Relaxed structures from a DFT study of Cu substituting for Si at the coincidence interface of tetragonal WSi2(110) with N-terminated TiN(111)

They can include metastable forms and reference structures, such as a clean host or a free molecule. Learned potentials proposed many of the starting structures, and made any amorphous part.

A periodic cell (CuN36Si51Ti27W26), relaxed in r2SCAN with the first 30 atoms held:
141
Lattice="9.0291 0 0 4.4596 7.8509 0 0.211 0.8546 23.8092" pbc="T T T"
Ti 1.488 0.871 19.346
Ti 7.527 0.857 19.289
Ti 6.018 3.502 19.304
Ti 9.008 3.496 19.255
Ti 4.458 6.132 19.273
Ti 7.488 6.1 19.286
Ti 10.525 6.139 19.298
Ti 4.536 0.872 19.383
Ti 3.003 3.52 19.427
N 1.38 2.684 20.333
N 7.472 7.735 20.333
N 4.603 2.68 20.39
N 3.004 5.223 20.354
N 8.992 5.24 20.44
N 4.514 7.879 20.362
N 10.48 7.886 20.368
N 7.53 2.649 20.507
N 6.009 5.255 20.503
W 7.517 4.397 21.996
Si 5.136 3.008 22.128
Si 9.947 2.996 22.067
Si 9.708 5.662 22.109
Si 7.502 7.181 22.072
Si 7.518 1.8 22.158
Si 5.261 5.669 22.156
W 2.986 4.462 22.406
W 5.163 8.274 22.364
W 9.798 8.267 22.392
Si 12.005 7.001 22.517
Si 2.984 1.752 22.559
Si 8.389 4.159 0.614
W 8.427 1.563 0.735
Si 6.191 2.88 0.677
W 6.15 5.475 0.734
Si 8.409 6.769 0.746
Si 1.656 0.241 0.822
Si 6.182 0.263 0.755
W 3.935 1.568 0.806
Si 1.637 2.889 0.75
Si 3.91 4.167 0.76
W 10.65 5.478 0.812
Si 3.896 6.801 0.795
Si 2.815 0.91 3.039
Si 7.33 0.915 3.005
Si 5.049 2.211 3.042
Si 9.549 2.209 3.016
W 2.783 3.513 3.033
W 7.298 3.519 3.006
Si 5.047 4.832 3.001
Si 9.544 4.826 3.027
Si 7.273 6.123 3.009
Si 11.775 6.125 3.03
W 5.012 7.443 3.038
W 9.525 7.45 3.031
Si 1.68 0.246 5.309
Si 6.189 0.243 5.294
W 3.929 1.559 5.297
W 8.443 1.556 5.283
Si 1.667 2.862 5.313
Si 6.188 2.868 5.278
Si 3.895 4.163 5.294
Si 8.423 4.166 5.294
W 6.163 5.477 5.272
W 10.674 5.477 5.283
Si 3.894 6.789 5.315
Si 8.42 6.798 5.294
W 7.323 3.499 7.525
Si 5.029 4.81 7.521
Si 7.294 6.169 7.524
W 4.998 7.441 7.519
W 9.54 7.433 7.55
Si 7.325 0.896 7.575
Si 5.055 2.198 7.583
Si 9.582 2.191 7.617
W 2.776 3.514 7.571
Si 9.572 4.824 7.602
Si 11.794 6.126 7.609
Si 2.799 0.899 7.686
W 6.153 5.423 9.617
W 8.382 1.628 9.821
Si 6.19 2.874 9.819
Si 3.917 4.187 9.809
Si 8.359 4.282 9.772
Si 8.316 6.842 9.831
Si 4.009 6.859 9.838
Si 10.665 8.071 9.833
W 4.021 1.572 9.858
W 10.65 5.505 9.893
Si 1.73 2.644 9.977
Cu 6.144 8.037 10.055
Si 5.301 4.989 11.766
W 9.303 3.475 11.987
W 3.046 3.607 12.099
Si 8.125 1.142 12.156
Si 4.364 0.885 12.256
Si 10.437 6.106 12.251
N 10.281 7.783 12.992
N 4.488 2.448 13.233
N 7.637 2.541 13.194
N 9.117 5.248 13.178
N 11.84 5.386 13.231
N 1.537 2.615 13.267
N 5.981 5.246 13.313
N 7.579 7.94 13.286
N 13.388 7.954 13.297
Ti 7.535 4.333 14.235
Ti 6.016 7.076 14.245
Ti 4.438 4.34 14.345
Ti 2.939 1.787 14.437
Ti 6.02 1.806 14.441
Ti 12.052 6.959 14.45
Ti 9.109 1.785 14.541
Ti 10.534 4.355 14.526
Ti 8.929 6.955 14.481
N 1.535 0.844 15.649
N 4.527 0.879 15.64
N 7.51 0.884 15.623
N 6.01 3.501 15.57
N 8.983 3.536 15.642
N 4.47 6.13 15.579
N 7.462 6.106 15.568
N 3.035 3.513 15.667
N 10.499 6.136 15.662
Ti 7.517 2.631 16.838
Ti 6.009 5.247 16.76
Ti 8.973 5.247 16.822
Ti 7.476 7.876 16.847
Ti 1.527 2.624 16.87
Ti 4.497 2.621 16.863
Ti 2.962 5.247 16.87
Ti 4.454 7.888 16.857
Ti 10.512 7.863 16.875
N 5.983 6.971 18.032
N 3.019 1.76 18.103
N 6.021 1.767 18.066
N 9.025 1.762 18.064
N 4.505 4.372 18.057
N 7.478 4.38 18.05
N 10.512 4.377 18.067
N 8.983 6.985 18.055
N 12.005 6.988 18.096

A periodic cell (CuN36Si51Ti27W26), relaxed in r2SCAN with the first 30 atoms held:
141
Lattice="9.0291 0 0 4.4596 7.8509 0 0.211 0.8546 23.8092" pbc="T T T"
Ti 1.488 0.871 19.346
Ti 7.527 0.857 19.289
Ti 6.018 3.502 19.304
Ti 9.008 3.496 19.255
Ti 4.458 6.132 19.273
Ti 7.488 6.1 19.286
Ti 10.525 6.139 19.298
Ti 4.536 0.872 19.383
Ti 3.003 3.52 19.427
N 1.38 2.684 20.333
N 7.472 7.735 20.333
N 4.603 2.68 20.39
N 3.004 5.223 20.354
N 8.992 5.24 20.44
N 4.514 7.879 20.362
N 10.48 7.886 20.368
N 7.53 2.649 20.507
N 6.009 5.255 20.503
W 7.517 4.397 21.996
Si 5.136 3.008 22.128
Si 9.947 2.996 22.067
Si 9.708 5.662 22.109
Si 7.502 7.181 22.072
Si 7.518 1.8 22.158
Si 5.261 5.669 22.156
W 2.986 4.462 22.406
W 5.163 8.274 22.364
W 9.798 8.267 22.392
Si 12.005 7.001 22.517
Si 2.984 1.752 22.559
Si 8.381 4.149 0.609
W 8.419 1.553 0.732
Si 1.63 2.877 0.746
Si 6.184 2.869 0.673
W 6.142 5.462 0.731
Si 8.402 6.758 0.741
Si 1.649 0.229 0.819
Si 6.175 0.252 0.754
W 3.928 1.557 0.807
Si 3.903 4.156 0.758
W 10.643 5.467 0.809
Si 3.889 6.79 0.791
Si 2.803 0.89 3.031
Si 7.317 0.894 3.002
Si 5.038 2.191 3.035
Si 9.534 2.188 3.013
W 2.768 3.492 3.031
W 7.283 3.498 3.003
Si 5.033 4.811 2.995
Si 9.529 4.803 3.015
Si 7.258 6.101 3.002
Si 11.761 6.103 3.024
W 4.998 7.422 3.031
W 9.512 7.427 3.03
Si 1.659 0.215 5.296
Si 6.174 0.211 5.292
W 3.914 1.527 5.289
W 8.424 1.526 5.282
Si 1.648 2.831 5.303
Si 6.17 2.835 5.284
Si 3.879 4.13 5.283
Si 8.398 4.131 5.289
W 6.143 5.446 5.269
W 10.656 5.441 5.283
Si 3.877 6.76 5.294
Si 8.403 6.763 5.275
W 7.291 3.458 7.547
Si 5.01 4.779 7.525
Si 7.283 6.111 7.501
W 4.985 7.419 7.527
W 9.511 7.397 7.533
Si 2.787 0.854 7.6
Si 7.301 0.859 7.595
Si 5.032 2.153 7.592
Si 9.543 2.161 7.602
W 2.761 3.451 7.566
Si 9.538 4.773 7.59
Si 11.767 6.078 7.562
W 6.117 5.464 9.622
W 3.945 1.495 9.825
Si 6.163 2.798 9.845
Si 3.905 4.137 9.822
Si 8.287 4.2 9.817
W 10.647 5.372 9.76
Si 3.883 6.753 9.803
W 8.396 1.468 9.856
Si 8.387 6.747 9.853
Si 10.633 7.947 9.862
Si 6.098 8.001 9.893
Si 1.691 2.694 9.953
Si 5.32 4.958 11.773
W 9.365 3.675 11.978
Cu 10.063 6.391 11.977
W 3.009 3.679 12.126
Si 4.416 1.014 12.25
Si 7.733 1.05 12.26
N 10.52 8.185 12.902
N 7.65 2.601 13.201
N 9.036 5.214 13.239
N 4.462 2.549 13.275
N 1.52 2.624 13.277
N 5.972 5.247 13.32
N 2.999 5.292 13.292
N 7.671 7.976 13.274
N 13.341 7.975 13.291
Ti 6.003 7.105 14.233
Ti 7.498 4.341 14.272
Ti 2.938 1.803 14.427
Ti 8.949 6.899 14.427
Ti 12.064 6.858 14.377
Ti 6.006 1.82 14.5
Ti 9.102 1.791 14.48
Ti 4.486 4.344 14.452
Ti 10.549 4.383 14.463
N 1.531 0.858 15.626
N 4.536 0.89 15.645
N 7.513 0.906 15.632
N 6.036 3.523 15.626
N 4.493 6.15 15.598
N 7.487 6.133 15.562
N 10.512 6.157 15.643
N 3.013 3.507 15.684
N 9.006 3.532 15.651
Ti 6.022 5.262 16.764
Ti 9.003 5.251 16.815
Ti 4.457 7.891 16.85
Ti 7.49 7.897 16.839
Ti 1.53 2.611 16.873
Ti 4.522 2.633 16.89
Ti 7.507 2.656 16.857
Ti 2.961 5.258 16.869
Ti 10.524 7.874 16.872
N 5.991 6.985 18.032
N 8.992 6.987 18.049
N 3.02 1.759 18.106
N 6.026 1.767 18.075
N 9.028 1.762 18.058
N 4.51 4.384 18.062
N 7.491 4.391 18.056
N 10.515 4.381 18.065
N 12.005 6.986 18.093

A periodic cell (CuN36Si51Ti27W26), relaxed in r2SCAN with the first 30 atoms held:
141
Lattice="9.0291 0 0 4.4596 7.8509 0 0.211 0.8546 23.8092" pbc="T T T"
Ti 1.488 0.871 19.346
Ti 7.527 0.857 19.289
Ti 6.018 3.502 19.304
Ti 9.008 3.496 19.255
Ti 4.458 6.132 19.273
Ti 7.488 6.1 19.286
Ti 10.525 6.139 19.298
Ti 4.536 0.872 19.383
Ti 3.003 3.52 19.427
N 1.38 2.684 20.333
N 7.472 7.735 20.333
N 4.603 2.68 20.39
N 3.004 5.223 20.354
N 8.992 5.24 20.44
N 4.514 7.879 20.362
N 10.48 7.886 20.368
N 7.53 2.649 20.507
N 6.009 5.255 20.503
W 7.517 4.397 21.996
Si 5.136 3.008 22.128
Si 9.947 2.996 22.067
Si 9.708 5.662 22.109
Si 7.502 7.181 22.072
Si 7.518 1.8 22.158
Si 5.261 5.669 22.156
W 2.986 4.462 22.406
W 5.163 8.274 22.364
W 9.798 8.267 22.392
Si 12.005 7.001 22.517
Si 2.984 1.752 22.559
Si 8.373 4.165 0.613
W 8.409 1.57 0.741
Si 6.175 2.886 0.68
W 6.134 5.479 0.74
Si 8.395 6.774 0.748
Si 1.64 0.247 0.823
Si 6.166 0.268 0.758
W 3.92 1.573 0.812
Si 10.652 2.894 0.751
Si 3.895 4.171 0.764
W 10.634 5.484 0.815
Si 3.881 6.807 0.795
Si 2.789 0.922 3.041
Si 7.301 0.926 3.005
Si 5.022 2.223 3.045
Si 9.52 2.221 3.018
W 2.754 3.524 3.042
W 7.268 3.531 3.02
Si 5.018 4.842 3.006
Si 9.515 4.837 3.03
Si 7.243 6.132 3.011
Si 11.744 6.134 3.034
W 4.983 7.452 3.045
W 9.496 7.459 3.041
Si 1.637 0.262 5.304
Si 6.148 0.257 5.296
W 3.89 1.579 5.307
W 8.401 1.575 5.296
Si 1.63 2.883 5.313
Si 6.149 2.885 5.295
Si 3.859 4.18 5.306
Si 8.377 4.178 5.301
W 6.122 5.491 5.296
W 10.634 5.487 5.304
Si 3.853 6.804 5.306
Si 8.377 6.809 5.295
Si 7.23 6.161 7.545
W 4.954 7.486 7.534
W 9.483 7.454 7.546
Si 2.763 0.917 7.607
Si 7.268 0.915 7.571
Si 5 2.222 7.605
Si 9.522 2.229 7.584
W 2.737 3.534 7.611
W 7.265 3.519 7.58
Si 4.989 4.845 7.558
Si 9.511 4.846 7.611
Si 11.744 6.141 7.611
W 6.081 5.543 9.657
W 3.911 1.531 9.849
W 8.397 1.539 9.802
Si 3.885 6.814 9.846
Si 8.345 6.826 9.831
Si 10.615 8.084 9.813
Si 1.659 2.756 9.925
Si 6.131 2.868 9.871
Si 3.919 4.23 9.894
Si 8.267 4.299 9.858
W 10.587 5.512 9.883
Si 6.069 8.043 9.877
Cu 6.68 4.269 11.787
W 9.304 3.507 11.985
W 2.891 3.554 12.077
Si 8.15 1.136 12.158
Si 10.47 6.107 12.249
Si 4.352 0.914 12.253
N 10.308 7.798 12.973
N 4.473 2.485 13.215
N 7.634 2.525 13.195
N 2.888 5.331 13.167
N 9.166 5.266 13.209
N 1.547 2.565 13.313
N 6.038 5.23 13.309
N 7.606 7.936 13.287
N 4.383 7.955 13.295
Ti 6.037 6.976 14.134
Ti 4.525 4.36 14.258
Ti 7.553 4.359 14.295
Ti 12.08 6.937 14.431
Ti 2.958 1.775 14.477
Ti 6.031 1.792 14.453
Ti 9.138 1.793 14.533
Ti 10.555 4.327 14.517
Ti 8.959 6.952 14.471
N 4.547 0.875 15.641
N 7.529 0.874 15.615
N 6.028 3.498 15.57
N 4.504 6.123 15.55
N 7.487 6.115 15.574
N 1.544 0.841 15.654
N 3.058 3.512 15.659
N 9.012 3.524 15.662
N 10.531 6.133 15.658
Ti 6.015 5.247 16.746
Ti 7.532 2.623 16.836
Ti 9.018 5.238 16.822
Ti 7.494 7.875 16.849
Ti 1.53 2.633 16.901
Ti 4.521 2.62 16.86
Ti 2.989 5.241 16.86
Ti 4.474 7.88 16.853
Ti 10.523 7.863 16.877
N 7.491 4.379 18.045
N 5.992 6.968 18.031
N 3.028 1.758 18.102
N 6.03 1.766 18.067
N 9.036 1.758 18.064
N 4.518 4.374 18.055
N 10.529 4.377 18.072
N 8.992 6.982 18.054
N 12.014 6.982 18.09

A periodic cell (CuN36Si51Ti27W26), relaxed in r2SCAN with the first 30 atoms held:
141
Lattice="9.0291 0 0 4.4596 7.8509 0 0.211 0.8546 23.8092" pbc="T T T"
Ti 1.488 0.871 19.346
Ti 7.527 0.857 19.289
Ti 6.018 3.502 19.304
Ti 9.008 3.496 19.255
Ti 4.458 6.132 19.273
Ti 7.488 6.1 19.286
Ti 10.525 6.139 19.298
Ti 4.536 0.872 19.383
Ti 3.003 3.52 19.427
N 1.38 2.684 20.333
N 7.472 7.735 20.333
N 4.603 2.68 20.39
N 3.004 5.223 20.354
N 8.992 5.24 20.44
N 4.514 7.879 20.362
N 10.48 7.886 20.368
N 7.53 2.649 20.507
N 6.009 5.255 20.503
W 7.517 4.397 21.996
Si 5.136 3.008 22.128
Si 9.947 2.996 22.067
Si 9.708 5.662 22.109
Si 7.502 7.181 22.072
Si 7.518 1.8 22.158
Si 5.261 5.669 22.156
W 2.986 4.462 22.406
W 5.163 8.274 22.364
W 9.798 8.267 22.392
Si 12.005 7.001 22.517
Si 2.984 1.752 22.559
Si 8.382 4.16 0.614
W 8.419 1.565 0.741
Si 6.185 2.881 0.68
W 6.143 5.473 0.74
Si 8.403 6.77 0.748
Si 1.649 0.24 0.824
Si 6.174 0.263 0.758
W 3.928 1.568 0.812
Si 1.632 2.889 0.753
Si 3.903 4.167 0.763
W 10.644 5.479 0.816
Si 3.89 6.801 0.796
Si 2.806 0.911 3.042
Si 7.319 0.916 3.006
Si 5.039 2.212 3.044
Si 9.537 2.21 3.018
W 2.772 3.514 3.043
W 7.285 3.52 3.019
Si 5.035 4.832 3.008
Si 9.534 4.827 3.03
Si 7.26 6.122 3.012
Si 11.763 6.123 3.035
W 5 7.442 3.045
W 9.513 7.449 3.041
Si 1.661 0.245 5.308
Si 6.174 0.24 5.296
W 3.915 1.562 5.309
W 8.43 1.554 5.296
Si 1.657 2.868 5.315
Si 6.172 2.869 5.292
Si 3.886 4.165 5.309
Si 8.404 4.164 5.296
W 6.145 5.479 5.297
W 10.662 5.473 5.303
Si 3.881 6.79 5.31
Si 8.403 6.793 5.295
Si 7.268 6.143 7.543
W 9.516 7.434 7.546
Si 2.797 0.898 7.612
Si 7.302 0.892 7.57
Si 5.037 2.2 7.604
Si 9.554 2.206 7.582
W 2.769 3.51 7.612
W 7.3 3.496 7.551
Si 5.026 4.826 7.576
Si 9.544 4.824 7.607
Si 11.776 6.114 7.615
W 4.991 7.452 7.558
W 6.142 5.496 9.682
W 8.42 1.532 9.803
Si 6.188 2.87 9.85
Si 8.295 4.257 9.821
Si 8.38 6.801 9.834
Si 10.639 8.078 9.813
W 3.94 1.517 9.854
Si 1.679 2.757 9.93
Si 3.976 4.175 9.921
W 10.61 5.494 9.876
Si 3.905 6.808 9.875
Si 6.116 8.04 9.879
Cu 4.793 5.529 11.851
W 9.285 3.516 11.985
W 2.893 3.555 12.075
Si 8.149 1.168 12.161
Si 10.429 6.117 12.236
Si 4.341 0.908 12.261
N 10.277 7.796 12.973
N 4.46 2.476 13.226
N 7.643 2.541 13.204
N 9.121 5.263 13.18
N 11.882 5.376 13.161
N 1.517 2.571 13.306
N 5.994 5.27 13.327
N 7.581 7.942 13.292
N 13.387 7.964 13.297
Ti 7.468 4.373 14.188
Ti 6.028 7.019 14.177
Ti 4.495 4.334 14.307
Ti 6.023 1.809 14.429
Ti 2.938 1.786 14.464
Ti 10.547 4.336 14.507
Ti 8.942 6.958 14.481
Ti 12.053 6.966 14.455
Ti 9.122 1.792 14.553
N 4.534 0.88 15.64
N 7.51 0.882 15.618
N 6.02 3.506 15.56
N 8.994 3.536 15.643
N 4.477 6.132 15.57
N 7.471 6.114 15.569
N 1.536 0.846 15.659
N 3.04 3.516 15.664
N 10.51 6.136 15.655
Ti 7.516 2.63 16.829
Ti 8.996 5.236 16.812
Ti 6.009 5.252 16.751
Ti 1.538 2.631 16.9
Ti 4.508 2.621 16.856
Ti 2.965 5.248 16.86
Ti 4.462 7.882 16.858
Ti 7.478 7.883 16.854
Ti 10.516 7.865 16.878
N 7.482 4.381 18.044
N 5.987 6.97 18.033
N 3.024 1.76 18.107
N 6.025 1.769 18.065
N 9.028 1.765 18.062
N 4.51 4.375 18.053
N 10.518 4.379 18.07
N 8.986 6.983 18.052
N 12.007 6.985 18.094

A slab (CuN36Si51Ti27W26), relaxed in r2SCAN with the first 30 atoms held:
141
Lattice="9.0291 0 0 4.4596 7.8509 0 0 0 35.81" pbc="T T F"
Ti 9.008 3.496 12.332
Ti 1.488 0.871 12.423
Ti 7.527 0.857 12.367
Ti 6.018 3.502 12.382
Ti 4.458 6.132 12.35
Ti 7.488 6.1 12.364
Ti 10.525 6.139 12.375
Ti 4.536 0.872 12.461
Ti 3.003 3.52 12.505
N 0.054 0.028 13.44
N 6.02 0.035 13.446
N 10.409 2.684 13.41
N 3.004 5.223 13.431
N 7.472 7.735 13.411
N 4.603 2.68 13.467
N 8.992 5.24 13.517
N 7.53 2.649 13.585
N 6.009 5.255 13.58
Si 9.947 2.996 15.145
W 7.517 4.397 15.073
Si 7.518 1.8 15.235
Si 5.136 3.008 15.206
Si 5.261 5.669 15.233
Si 9.708 5.662 15.187
Si 7.502 7.181 15.15
W 0.703 0.423 15.442
W 5.338 0.416 15.47
W 2.986 4.462 15.484
Si 2.984 1.752 15.637
Si 12.005 7.001 15.594
N 0.004 0.006 6.504
N 3.014 0.007 6.503
N 6.023 0.007 6.506
N 1.492 2.623 6.503
N 4.501 2.624 6.509
N 7.509 2.622 6.502
N 2.978 5.239 6.507
N 5.985 5.24 6.502
N 8.997 5.24 6.499
Ti 6.004 1.746 7.249
Ti 9.016 1.747 7.241
Ti 4.48 4.364 7.25
Ti 7.491 4.364 7.228
Ti 10.502 4.364 7.243
Ti 5.968 6.983 7.241
Ti 8.979 6.983 7.241
Ti 11.988 6.981 7.249
Ti 2.996 1.747 7.251
N 1.523 0.889 8.785
N 4.514 0.888 8.792
N 7.529 0.887 8.778
N 2.999 3.493 8.793
N 6.004 3.5 8.792
N 9.022 3.5 8.787
N 4.487 6.113 8.779
N 7.495 6.121 8.787
N 10.5 6.115 8.782
Ti 0.012 0.014 9.907
Ti 3.028 0.015 9.899
Ti 6.038 0.016 9.918
Ti 1.509 2.629 9.9
Ti 4.508 2.627 9.926
Ti 7.519 2.622 9.881
Ti 2.988 5.245 9.919
Ti 5.99 5.25 9.88
Ti 9.018 5.254 9.875
N 6.025 1.76 11.137
N 9.026 1.759 11.118
N 4.502 4.373 11.138
N 7.501 4.371 11.124
N 10.514 4.376 11.126
N 5.984 6.985 11.118
N 8.995 6.986 11.127
N 3.016 1.759 11.155
N 12.002 6.991 11.154
Si 8.595 5.019 17.498
Si 6.388 1.123 17.64
W 8.632 2.423 17.613
Si 6.398 3.741 17.564
Si 10.872 3.749 17.637
Si 4.118 5.027 17.645
W 6.356 6.335 17.614
Si 8.616 7.627 17.633
Si 1.863 1.101 17.709
W 4.143 2.427 17.688
W 10.857 6.338 17.698
Si 13.13 7.659 17.68
W 0.753 0.456 19.917
W 5.268 0.461 19.917
Si 3.021 1.775 19.923
Si 7.529 1.778 19.885
Si 5.257 3.077 19.923
Si 9.749 3.074 19.898
W 2.987 4.378 19.913
W 7.5 4.382 19.892
Si 5.25 5.695 19.887
Si 9.744 5.689 19.911
Si 7.474 6.986 19.893
Si 11.976 6.988 19.915
Si 1.877 1.11 22.174
Si 6.391 1.115 22.182
W 4.133 2.432 22.179
W 8.639 2.427 22.168
Si 6.386 3.735 22.181
Si 10.896 3.733 22.171
Si 4.11 5.032 22.177
Si 8.614 5.034 22.192
W 6.363 6.343 22.161
W 10.876 6.339 22.174
Si 8.618 7.659 22.175
Si 13.12 7.657 22.181
W 5.275 0.447 24.412
W 0.745 0.464 24.395
Si 3.02 1.758 24.438
Si 9.758 3.058 24.425
W 2.975 4.394 24.443
W 7.512 4.378 24.44
Si 7.485 7.018 24.424
Si 7.506 1.778 24.496
Si 5.278 3.079 24.547
Si 5.257 5.695 24.45
Si 9.752 5.695 24.492
Si 11.987 7.015 24.465
Si 10.963 3.564 26.648
Si 4.104 5.119 26.634
W 6.307 6.452 26.614
Si 1.883 1.072 26.701
W 4.137 2.367 26.678
W 8.731 2.361 26.682
Si 8.495 5.182 26.668
Si 8.623 7.698 26.71
Si 13.131 7.713 26.746
Si 6.401 1.095 26.785
W 10.846 6.341 26.761
Cu 6.544 3.821 27.057
W 9.574 4.214 28.568
Si 5.444 5.323 28.616
W 3.221 4.12 28.697
Si 5.325 2.722 28.935
Si 7.659 2.69 28.987
Si 11.013 6.172 29.251

A slab (CuN36Si51Ti27W26), relaxed in r2SCAN with the first 30 atoms held:
141
Lattice="9.0291 0 0 4.4596 7.8509 0 0 0 35.81" pbc="T T F"
Ti 9.008 3.496 12.332
Ti 1.488 0.871 12.423
Ti 7.527 0.857 12.367
Ti 6.018 3.502 12.382
Ti 4.458 6.132 12.35
Ti 7.488 6.1 12.364
Ti 10.525 6.139 12.375
Ti 4.536 0.872 12.461
Ti 3.003 3.52 12.505
N 0.054 0.028 13.44
N 6.02 0.035 13.446
N 10.409 2.684 13.41
N 3.004 5.223 13.431
N 7.472 7.735 13.411
N 4.603 2.68 13.467
N 8.992 5.24 13.517
N 7.53 2.649 13.585
N 6.009 5.255 13.58
Si 9.947 2.996 15.145
W 7.517 4.397 15.073
Si 7.518 1.8 15.235
Si 5.136 3.008 15.206
Si 5.261 5.669 15.233
Si 9.708 5.662 15.187
Si 7.502 7.181 15.15
W 0.703 0.423 15.442
W 5.338 0.416 15.47
W 2.986 4.462 15.484
Si 2.984 1.752 15.637
Si 12.005 7.001 15.594
N 0.004 0.006 6.504
N 3.015 0.007 6.503
N 6.024 0.007 6.507
N 1.492 2.623 6.503
N 4.501 2.623 6.509
N 7.509 2.622 6.502
N 2.978 5.239 6.507
N 5.986 5.239 6.502
N 8.998 5.24 6.5
Ti 6.004 1.746 7.249
Ti 9.017 1.747 7.241
Ti 4.481 4.364 7.25
Ti 7.492 4.364 7.228
Ti 10.502 4.363 7.243
Ti 5.969 6.982 7.241
Ti 8.979 6.982 7.242
Ti 11.988 6.98 7.25
Ti 2.996 1.747 7.251
N 1.523 0.889 8.785
N 4.514 0.888 8.792
N 7.529 0.887 8.779
N 2.999 3.492 8.793
N 6.004 3.5 8.792
N 9.022 3.5 8.787
N 4.487 6.113 8.779
N 7.495 6.121 8.787
N 10.5 6.115 8.782
Ti 0.012 0.014 9.908
Ti 3.028 0.015 9.899
Ti 6.038 0.016 9.918
Ti 1.509 2.629 9.9
Ti 4.508 2.627 9.926
Ti 7.519 2.621 9.881
Ti 2.988 5.245 9.92
Ti 5.99 5.25 9.88
Ti 9.018 5.254 9.875
N 6.025 1.76 11.137
N 9.027 1.759 11.118
N 4.503 4.373 11.138
N 7.501 4.371 11.124
N 10.514 4.376 11.126
N 5.984 6.985 11.118
N 8.995 6.986 11.127
N 3.016 1.759 11.155
N 12.002 6.991 11.154
Si 8.593 5.017 17.495
Si 6.386 1.121 17.64
W 8.63 2.421 17.615
Si 6.395 3.738 17.562
Si 10.869 3.747 17.636
Si 4.115 5.024 17.645
W 6.353 6.332 17.616
Si 8.614 7.625 17.631
Si 1.859 1.098 17.708
W 4.14 2.425 17.69
W 10.854 6.336 17.698
Si 13.128 7.658 17.68
W 0.75 0.452 19.92
W 5.263 0.458 19.918
Si 3.012 1.77 19.917
Si 7.529 1.776 19.888
Si 5.252 3.073 19.92
Si 9.745 3.069 19.9
W 2.98 4.373 19.917
W 7.496 4.379 19.891
Si 5.245 5.692 19.886
Si 9.742 5.686 19.907
Si 7.469 6.982 19.891
Si 11.973 6.985 19.914
Si 1.863 1.104 22.192
Si 6.39 1.106 22.175
W 4.125 2.423 22.171
W 8.635 2.424 22.177
Si 6.388 3.732 22.172
Si 10.888 3.727 22.186
Si 4.093 5.03 22.173
Si 8.612 5.028 22.169
W 6.353 6.334 22.166
W 10.867 6.338 22.178
Si 8.607 7.655 22.166
Si 13.117 7.653 22.186
W 0.754 0.454 24.419
W 5.27 0.453 24.405
Si 3.001 1.747 24.442
Si 5.249 3.064 24.428
W 2.973 4.371 24.449
Si 5.225 5.701 24.44
Si 7.479 7 24.423
Si 7.526 1.748 24.496
Si 9.74 3.062 24.481
W 7.512 4.38 24.456
Si 9.74 5.68 24.469
Si 11.993 7.009 24.482
W 4.167 2.393 26.65
Si 6.371 3.791 26.626
W 6.298 6.354 26.614
Si 6.369 1.033 26.737
W 8.639 2.416 26.741
Si 10.981 3.472 26.68
Si 4.054 5.101 26.708
W 10.796 6.381 26.652
Si 8.585 7.696 26.692
Si 1.829 1.018 26.768
Si 8.511 5.195 26.871
Si 13.084 7.68 26.973
Cu 6.059 2.606 28.583
W 10.229 4.563 28.623
W 3.672 3.738 28.815
Si 5.446 5.473 28.793
Si 12.042 6.234 28.909
Si 8.11 3.425 29.045
